First-principles data

Within HSE06, Pd8PtFeMn2 (Cm) (remark: doubtful: it includes the strain energy of another functional's geometry) is found to have a heat of formation of -0.48 eV per atom.
Within GGA-PBEsol, the neutral barium vacancy (V_Ba) in Fe2SrBaO6 (P4/mmm) (40-atom host supercell, chemical potentials taken from the elemental phases) (remark: doubtful: two programs disagree under PBEsol) is found to have a formation enthalpy of 8.24 eV.
Within SCAN+rVV10, a lead substitutional on aluminum (Pb_Al) in AlZn2Te4 (P-42m) (1-in-4 replacement) is found to have a D(E) averaged from about 0.4 eV below to about 0.4 eV above E_F of 0.526 states/eV per atom.
Within r2SCAN+D3(BJ)-ATM+SOC, a two-dimensional crystal of ordered WS1.5Te0.5 (Cm) (2-layer-thick film) (remark: doubtful) is found to have an IP of 5.79 eV.
AlZn3Ca2 (Cm) was studied in r2SCAN+SOC, where its D(E) averaged from about 0.4 eV below to about 0.4 eV above E_F equals 0.442 states/eV per atom.
Within LDA, GaIn3TeSe3 (Pm) (remark: doubtful: the gap is so narrow that the bands may be inverted) is found to have an electron effective mass of 0.06 mₑ.
Within LDA, Au2KAsO4 (I-42m) is found to have a D(E) averaged from about 0.4 eV below to about 0.4 eV above E_F of 0.213 states/eV per atom.
Neutral hydrogen at an interstitial site (H_i) in AlGaAg2O4 (I-4) (32-atom host supercell, chemical potentials taken from the elemental phases) was studied in PET-OMat-S (machine-learned potential), where its formation enthalpy equals 0.41 eV.
the Zr4GeC2As (11-20) surface (P-6m2) (8.4 Å thick layer) was studied in HSE03 (remark: doubtful: it includes the strain energy of another functional's geometry), where its surface energy σ equals 2.00 J m-2.
An iridium substitutional on tungsten (Ir_W) in 2H-tungsten disulphide (P63/mmc) (1-in-8 replacement) was studied in HSE06+D3(BJ), where its calculated largest gap near E_F equals 0.415 eV and its calculated highest occupied to lowest unoccupied eigenvalue gap equals 0.000 eV. As measured, undoped WS2 (P63/mmc) has a band gap of 1.35 eV (indirect, bulk).
The neutral vanadium vacancy (Vac_V) (site 1 of 2) in SnV3 (P4/mmm) (32-atom host supercell, V-rich regime) was studied in GGA-PBEsol, where its formation enthalpy equals 2.29 eV.
Sn substituting for Bi (site 2 of 2) in Sr3BiO6 (R-3) (1 in 4) was studied in SG4 (remark: doubtful: it includes the strain energy of another functional's geometry), where its energy of substitution equals -0.32 eV.
Ru substituting for Ir in Ir3In7 (Im-3m) (1 in 12) was studied in GGA-PBEsol, where its calculated highest occupied to lowest unoccupied eigenvalue gap equals 0.000 eV.
Within r²SCAN, 1T-TiSSe (remark: doubtful: it includes the strain energy of another functional's geometry) is found to have a heat of formation of -1.40 eV per atom.
Within r2SCAN+SOC, BaMgAuGa2 (Imm2) is found to have a D(E) averaged from about 0.2 eV below to about 0.2 eV above E_F of 0.443 states/eV per atom.
VSe2 (vanadium(IV) selenide) (P63/mmc) was studied in mBEEF, where its D(E) averaged from about 0.4 eV below to about 0.4 eV above E_F equals 0.374 states/eV per atom, its spin polarisation of the electronic states near the Fermi level equals 80.55 % and its largest on-site spin moment equals 1.530 μB.
RhCo3 (Pm-3m) was studied in r²SCAN (remark: doubtful), where its minimum optical phonon frequency ω_min at the Γ point (imaginary modes negative) equals 162.8 1/cm.
Within HSE06, the (010) surface of Sr2ZnNBi (P21/m) (4.2 Å film) is found to have a calculated smallest valence-to-conduction band gap at the same k-point of 0.855 eV.
Within BEEF-vdW, NiRuNbMg (F-43m) is found to have a calculated band gap E_g of 0.00 eV.
Within PET-OMat-S (machine-learned potential), the Ni3Pt2Co (11-20) surface (P3m1) (6.6 Å thick layer) is found to have a surface energy σ of 2.19 J m-2.
the PtCo2Si2 (100) surface (P4/mbm) (6.6 Å thick layer) was studied in GGA-PBEsol, where its surface energy σ equals 2.24 J m-2.
Within LDA, neutral hydrogen at an interstitial site (H_i) in ZnCdMg2O4 (Cm) (32-atom host supercell, chemical potentials taken from the elemental phases) (remark: doubtful: it includes the strain energy of another functional's geometry) is found to have a formation enthalpy of 0.39 eV.
Within r²SCAN, the (110) surface of Ru2PtNiAl4 (P4mm) (8.5 Å film) is found to have a mean nearest-neighbor separation of 2.497 Å, a separation of the film's two opposite outermost atomic planes of 6.493 Å and a shortest interatomic contact of 2.358 Å.
In4AsP3S8Se8 (C2) was studied in r²SCAN, where its electron effective mass equals 1.21 mₑ.